When a free-standing (101) slab of tetragonal (P42/nmc) HfO2 with 6 cation layers (indexed on a 3.6 × 3.6 × 5.2 Å cell, 1×2 cell, bare, doped with 2 La for Hf and 1 O vacancy per 89 Å² cell, dopants in the second cation layer) is calculated with one-shot HSE06 on r²SCAN+rVV10 orbitals and geometries (remark: not checked against measurements; the doped film is only metastable), the La doping energy ΔE with uptake of La2O3 (hexagonal) and release of HfO2 (monoclinic) is -0.612 eV per La.
We ran one-shot HSE06 on r²SCAN+rVV10 orbitals and geometries on a free-standing (-111) film of 6 cation layers cut from monoclinic (P21/c) ZrO2 (bare, doped with 2 La for Zr and 1 O vacancy per 44 Å² cell, dopants in the middle layers) (remark: not checked against measurements) and found that its La doping energy ΔE with uptake of La2O3 (hexagonal) and release of ZrO2 (monoclinic) is 0.909 eV per La.
We ran LDA on r²SCAN+rVV10 geometries on a free-standing (-111) film of 6 cation layers cut from monoclinic (P21/c) Hf0.5Zr0.5O2 (Hf and Zr in alternate planes, bare, doped with 1 La for Hf and 1 interstitial H per 44 Å² cell, dopants in the outermost cation layer) (remark: not checked against measurements) and found that its solution energy E_sol referenced to h-La2O3, H2O and m-HfO2 is -2.014 eV per La and its ΔE_vac(doped) − ΔE_vac(undoped) with ΔE_vac taken as dopant-side face minus far face is -1.27 eV.